clean RuO2(110), etch step ClF3(g) → ClF (near the surface, with no covalent bond to it) + 2 F (each on 1 Ru) (ClF3 breaking its Cl-F bond), 1.18 nm² surface cell by RPBE//r2SCAN+rVV10 (remark: not checked against measurements; its electronic state is in doubt; r2SCAN+rVV10's magnetism here may be an artefact) => product energy with respect to the separated reactants -3.56 eV
amorphous SiO2 with 4.1 OH per nm², reaction O-H* + O-VCl3* → (O)2VCl2* + HCl (later ligand exchange; following O-H* + VCl4 → O-VCl3* + HCl; the grafted V is bonded to one O and one OH of the surface), 1.45 nm² cell by HSE06-D3(BJ)//r2SCAN+rVV10 with a ωB97M-V cluster correction (remark: not checked against measurements; one patch of a glass that a learned potential made) => reaction energy ΔEr to the isolated products 0.67 eV, ΔE(ads. products), pre-desorption reaction energy 0.32 eV, ΔE_des of the gaseous product 0.35 eV
dissociation of adsorbed OH into adsorbed H and O on the Si-terminated (112) surface of tetragonal MoSi2 precovered with 7.3 O per nm², surface cell area 1.24 nm² by optB88-vdW//rev-vdW-DF2 (remark: not checked against measurements; the surface itself rearranges; the layer rearranges into a lower form than its reference; the layer has a lower arrangement that the search missed; may include a further rebuilding of the surface; the products may have a lower form, or attract) => reaction energy relative to isolated adsorbed species, without coadsorbate interactions -0.65 eV
elementary step SiH3Cl* → SiH2Cl* + H* on the Co/Si-terminated CoSi(100) surface precovered by 0.6 iPr-dad nm⁻², 1.56 nm² cell, iPr-dad: 1,4-diisopropyl-1,4-diazabutadiene by r2SCAN+rVV10//rev-vdW-DF2 (remark: not checked against measurements; it may split as it lands; the slab's lower magnetic state isn't used) => reaction energy relative to isolated adsorbed species, without coadsorbate interactions -0.44 eV
reaction Ti(CH3)Cp2* → TiCp2* + CH3* on Si-terminated TiSi(210) (axes b < c < a) by RPBE//rev-vdW-DF2 (remark: this method puts whole depositions too far uphill; the surface itself rearranges) => reaction energy relative to isolated adsorbed species, without coadsorbate interactions 0.35 eV
dissociation of adsorbed AlHF into AlH* and F* on Al-terminated Ni2Al3(10-11) by RPBE//rev-vdW-DF2 (remark: this method puts whole depositions too far uphill) => reaction energy relative to isolated adsorbed species, without coadsorbate interactions -0.12 eV
bond-breaking step N2H4* → NH2NH* + H* on fluorine-precovered rhodium (111), 11.9 F nm⁻², surface cell area 1.01 nm² by rev-vdW-DF2 (remark: not checked against measurements) => reaction energy relative to isolated adsorbed species, without coadsorbate interactions 1.19 eV
Ta(CH3OH)(CH3O)3(NH2)(ads) → Ta(CH3O)3(NH2)(ads) + CH3OH(ads) on ε-TaN(10-11) (N termination) by RPBE//rev-vdW-DF2 (remark: this method puts whole depositions too far uphill) => reaction energy relative to isolated adsorbed species, without coadsorbate interactions -0.97 eV
N2H4* + F* → NH2NH* + HF* on Ir(211) (12.8 F/nm² precoverage), surface cell area 1.09 nm² by rev-vdW-DF2 (remark: not checked against measurements; the layer rearranges into a higher form than its reference, and a lower one may exist; an adsorbed state may be short-lived) => reaction energy relative to isolated adsorbed species, without coadsorbate interactions 0.48 eV
surface reaction Hf(NH)Br3_ads → Hf(NH)Br2_ads + Br_ads on HfN(100), Hf/N termination by r2SCAN+rVV10//rev-vdW-DF2 (remark: this method puts whole depositions too far uphill) => reaction energy relative to isolated adsorbed species, without coadsorbate interactions 0.63 eV
GaN(10-10), otherwise clean, with a single Mg in the closest top site of the same kind not bonded to the site, reaction CH3* + H* → CH4(g) (recombinative desorption) at two bonded surface atoms (Ga-CH3 and N-H), 1.32 nm² surface cell by rev-vdW-DF2//r2SCAN+rVV10 (remark: not checked against measurements) => reaction energy ΔEr to the isolated products 1.33 eV, ΔE(ads. products), pre-desorption reaction energy 1.15 eV, ΔE_des of the gaseous product 0.18 eV
reaction RuCp2* + H* → Ru(Cp)* + CpH* on Al/Ru-terminated RuAl(110) by optB88-vdW//rev-vdW-DF2 (remark: this method puts whole depositions too far uphill) => reaction energy relative to isolated adsorbed species, without coadsorbate interactions -1.61 eV
the reaction Al(hfac)I2* → Al(hfac)I* + I* on Al/Cu-terminated θ-CuAl2(101), hfac: hexafluoroacetylacetonate by r2SCAN+rVV10//rev-vdW-DF2 (remark: this method puts whole depositions too far uphill) => reaction energy relative to isolated adsorbed species, without coadsorbate interactions -0.84 eV
dissociation of adsorbed Al(CH3)2F into Al(CH3)2* and F* on Al-terminated NiAl(100) by rev-vdW-DF2 (remark: this method puts whole depositions too far uphill) => reaction energy relative to isolated adsorbed species, without coadsorbate interactions -0.21 eV
reaction CNH* → NH* + C* on Al/Cu-terminated η2-CuAl(001) (axes b < c < a) by r2SCAN+rVV10//rev-vdW-DF2 (remark: not checked against measurements) => reaction energy relative to isolated adsorbed species, without coadsorbate interactions -0.03 eV
W(110) bearing 0.9 terrace Br per nm², etch step *WBr4 + *Br → WBr5(g) (the W is an adatom, and takes Br from the terrace), 1.13 nm² surface cell by r2SCAN+rVV10 (remark: not checked against measurements; its electronic state is in doubt) => ΔEr to the lowest-energy adsorbed product found 1.19 eV
surface step NiCl2* → NiCl* + Cl* on the Ni termination of δ-Ni2Si(100) (cell axes b < a < c) covered beforehand with 7.6 CH3 per nm², surface cell area 1.05 nm² by rev-vdW-DF2 (remark: this method puts whole depositions too far uphill; the surface itself rearranges; the layer rearranges into a higher form than its reference, and a lower one may exist; the search may have missed a lower arrangement of the layer) => reaction energy relative to isolated adsorbed species, without coadsorbate interactions -0.46 eV
otherwise clean Si(001)-2×1, reaction SiHCl2* → SiHCl* + Cl* (decomposition of an adsorbed fragment; the group's Cl moves to a surface Si atom that is three or more bonds from its site, and its Si atom bonds to a surface Si atom that is two bonds from its site) at the two atoms of one dimer (Si-SiHCl2 and Si-H), 2.36 nm² cell by r2SCAN+rVV10 (remark: not checked against measurements; the reference surface relaxed to a lower form) => reaction energy to the product at the most stable site found -0.81 eV
SiClI* → SiCl* + I* on Si-terminated HfSi(210) (b < c < a) by r2SCAN+rVV10//rev-vdW-DF2 (remark: not checked against measurements) => reaction energy relative to isolated adsorbed species, without coadsorbate interactions -0.15 eV
rutile TiO2 (110) with no adsorbates, reaction H2 → H* + H* (dissociative adsorption), 1.15 nm² surface cell by RPBE//r2SCAN+rVV10 (remark: not checked against measurements; a product with both H on O may be much lower; sensitive to the slab's thickness) => E_rxn (product vs. separated reactants) 0.74 eV
the reaction SiH2Cl2* → SiH2Cl* + Cl* on Si-terminated Mo3Si(110) precovered with 8.9 Cl per nm², 1.35 nm² cell by RPBE//rev-vdW-DF2 (remark: not checked against measurements; it may split as it lands; the layer rearranges into a higher form than its reference, and a lower one may exist) => reaction energy relative to isolated adsorbed species, without coadsorbate interactions 3.41 eV
monoclinic HfO2(-111) with hydroxyl coverages of 2.3 OH/nm² (terminal) and 2.3 OH/nm² (bridging), reaction O-H* + VCl4 → O-VCl3* + HCl (first ligand exchange), 1.31 nm² surface cell by r2SCAN+rVV10 (remark: not checked against measurements; other bonds change too) => reaction energy after desorption of the gaseous product, relative to the separated reactants -0.68 eV, E(adsorbed products) − E(separated reactants), before desorption -1.27 eV, ΔE_des of the gaseous product 0.59 eV
Ge(100)-(2×1), with one Br on each dimer atom, etch step (*Ge)2GeBr2 → the surface without it + GeBr2(g) (GeBr2 leaving; once the site has reacted with 1 Br2), 1.28 nm² cell by HSE06-D3(BJ)//r2SCAN+rVV10 (remark: not checked against measurements; includes the strain of a crowded layer; one ligand starts as a bridge to another atom; other bonds change too) => ΔE (adsorbed products, before desorption) 0.32 eV
reaction acac* → CH3C(CH)O* + CH3CO* on Co/Si-terminated CoSi2(110), acac: acetylacetonate by rev-vdW-DF2 (remark: not checked against measurements) => reaction energy relative to isolated adsorbed species, without coadsorbate interactions -0.03 eV